Calculated properties

## Ag2Sb (space group R-3m)
GGA-PBEsol results
density of electronic states g(E) within roughly 0.2 eV on either side of the Fermi level: 0.293 states/eV per atom
mean carrier speed at the Fermi energy: 11.12 10⁵ m/s
unscreened plasma energy averaged over polarisation directions: 7.618 eV
in-plane Drude plasma frequency: 8.140 eV
Drude ħω_p (c-axis component): 6.448 eV
direction-averaged ρλ: 10.81 10⁻¹⁶ Ω m²

## ZrCuPb (space group P63/mmc), -1.2% biaxial strain in the (0001) plane
GGA-PBE results
average volume per atom: 19.5 Å³/atom

## calcite-type AlBO3
MACE-MPA-0 (machine-learned potential) results
ΔE_f: -2.87 eV per atom

## FeIr2Sn3 (space group Cmmm), using the FeCo2Sn3 cell parameters
GGA-PBEsol results
density of electronic states g(E) within roughly 0.2 eV on either side of the Fermi level: 0.806 states/eV per atom
spin polarization around the Fermi energy: -65.49 %
maximum site-projected spin moment: 1.342 μ_B

## CuSe2 (space group Pnnm), +0.8% isotropic strain within the (001) plane
GGA-PBEsol results
density of electronic states g(E) within roughly 0.2 eV on either side of the Fermi level: 0.481 states/eV per atom
E_strain: 0.889 meV/atom
mean biaxial stress (tension positive): 1.002 GPa

## AsF5 (space group I4/m), at a pressure of 1 GPa
HSE06@PBE results
theoretical minimum vertical band gap: 6.189 eV

## trigonal Se (space group P3221), -2.4% isotropic strain within the (10-10) plane
PBE+D3(BJ) results
E_strain: 5.874 meV/atom
mean biaxial stress (tension positive): -1.541 GPa

## rorisite (CaFCl) (space group P4/nmm)
GGA-PBE results
average electron effective mass: 0.71 m₀